DFT results

amorphous In-Ga-Zn oxide (In:Ga:Zn = 3:2:1), metal with a share of the trapped electrons at interstitial H (charge -1; with two electrons trapped on metals)
functional: LAK on r2SCAN geometries
remark: such values missed their lab check, which had only other elements; a learned potential made the glass; some sites may ionize in a larger cell; most sites include a lasting rearrangement of the glass; most sites are probably less stable than at charge +1
¹¹⁵In C_Q magnitude (mean of 15 In sites): 262 MHz
smallest ¹¹⁵In NMR quadrupolar coupling magnitude C_Q among 15 sites where the atom in question is indium: 172 MHz
maximum magnitude of the ¹¹⁵In quadrupolar coupling constant C_Q over 15 In sites: 383 MHz
spread (1 s.d.) in the absolute value of the nuclear quadrupole coupling constant C_Q of ¹¹⁵In among 15 sites where the atom is indium: 62 MHz
mean abs(C_Q) of ¹¹⁵In bonded to 4 O (8 sites): 281 MHz
mean abs(C_Q) of ¹¹⁵In bonded to 5 O (4 sites): 234 MHz

a-InGaZnO₄ (low density, 4.75 g/cc), metal with a share of the trapped electrons at an O vacancy holding one H (charge -1; with two electrons trapped on metals)
functional: HSE06 on r2SCAN geometries
remark: such values missed their lab check, which had only other elements; a learned potential made the glass; some sites may ionize in a larger cell; some sites aren't minima in HSE06; some sites include a lasting rearrangement of the glass; most sites are probably less stable than at charge +1
mean abs(C_Q) of ¹¹⁵In bonded to 4 O (11 sites): 244 MHz

amorphous indium gallium zinc oxide with an atomic ratio of In:Ga:Zn = 4:1:1, metal atom (of those within 4 Å) whose 1s level changes most at interstitial H (charge +1)
functional: LAK on r2SCAN geometries
remark: such values missed their lab check, which had only other elements; a learned potential made the glass; some sites aren't minima in HSE06; some sites include a lasting rearrangement of the glass
¹¹⁵In C_Q magnitude (mean of 13 In sites): 201 MHz
smallest ¹¹⁵In NMR quadrupolar coupling magnitude C_Q among 13 sites where the atom in question is indium: 79 MHz
maximum magnitude of the ¹¹⁵In quadrupolar coupling constant C_Q over 13 In sites: 317 MHz
spread (1 s.d.) in the absolute value of the nuclear quadrupole coupling constant C_Q of ¹¹⁵In among 13 sites where the atom is indium: 80 MHz
mean abs(C_Q) of ¹¹⁵In bonded to 5 O (6 sites): 234 MHz
mean abs(C_Q) of ¹¹⁵In bonded to 6 O (7 sites): 173 MHz

amorphous In2O3, nearest metal to an H on metal at an O vacancy holding one H (charge +1)
functional: LAK on r2SCAN geometries
remark: such values missed their lab check, which had only other elements; a learned potential made the glass; some sites include a lasting rearrangement of the glass
¹¹⁵In C_Q magnitude (mean of 12 In sites): 187 MHz
smallest ¹¹⁵In NMR quadrupolar coupling magnitude C_Q among 12 sites where the atom in question is indium: 58 MHz
maximum magnitude of the ¹¹⁵In quadrupolar coupling constant C_Q over 12 In sites: 315 MHz
spread (1 s.d.) in the absolute value of the nuclear quadrupole coupling constant C_Q of ¹¹⁵In among 12 sites where the atom is indium: 76 MHz
size of the quadrupole coupling C_Q of ¹¹⁵In (mean over the 5 sites where it's bonded to 4 O and 1 H): 181 MHz
size of the quadrupole coupling C_Q of ¹¹⁵In (mean over the 7 sites where it's bonded to 5 O and 1 H): 192 MHz